Formula  Case  Method  Remark  Result
non-crystalline InGaZnO4 formed by cooling at 3 kelvin per picosecond  Ga atom (bonded to 4 O; 3.55 Å from the defect) at an O vacancy holding one H (charge -1; as H on metal; the missing O was bonded to 2 Ga and 2 Zn; nearest metals Ga at 1.6 Å, Zn at 1.7 Å, Zn at 2.0 Å, Ga at 2.5 Å and Zn at 3.4 Å)  r2SCAN  not checked against measurements; a learned potential made the glass; it may ionize in a larger cell; metals trap two of the electrons, and in HSE06 such forms are almost never as stable as charge +1; without the cell's charged background, about 0.2 eV higher per unit of positive charge; with the core hole its sign may differ  ΔE_B(Ga 1s, initial state) with respect to the pristine-film Ga average 0.21 eV; Ga 1s binding energy shift in the initial-state approximation, relative to the same atom without the defect -0.06 eV
vitreous Al3O3N  one N2 molecule, at one cell's bottleneck, in a ring of 6 Al, 1 N and 5 O atoms, centred 0.91 Å from the nearest atom of the undisturbed glass, closest contact N to Al 2.17 Å  transition-state theory on r2SCAN+rVV10  not checked against measurements; a learned potential made the glass; bonds of the glass change; for the intact gas, which may also react with the glass; uncertain by an order of magnitude or more; a real film may be far more permeable  decadic logarithm of the gas permeability coefficient in mol·m⁻¹·s⁻¹·Pa⁻¹ for that cell at infinite dilution and 25 °C -99.9; decadic logarithm of the gas permeability coefficient in mol·m⁻¹·s⁻¹·Pa⁻¹ for that cell at infinite dilution and 200 °C -68.8; decadic logarithm of the gas permeability coefficient in mol·m⁻¹·s⁻¹·Pa⁻¹ for that cell at infinite dilution and 400 °C -53.0
isolated graphene monolayer  one impact of a neutral 25 eV Ne atom, incident along the normal, aimed at a point 0.1 Å from the highest C atom, on a line that passes 0.10 Å from C at the top and 1.36 Å from C at the top, slab at 0 K  r2SCAN molecular dynamics  not checked against measurements; one trajectory, not a mean  Ne kinetic energy after reflection 1.78 eV; percentage of initial kinetic energy retained by the reflected neon 7.1 %; exit angle of the scattered Ne from the surface normal 5 °; total scattering angle of reflected Ne with respect to the incident beam direction 175 °
In on Hf's site near the interface of amorphous HfO2 on amorphous In3GaZn2O8  0.0 Å into the amorphous In3GaZn2O8 from interface 1, at a site bonded to 6 O  TASK  one site in one model; involves a charge at which the stack's own anions bond to each other; the same calculation in HSE06 missed its lab check  defect effective U parameter centered on charge state 0 -0.62 eV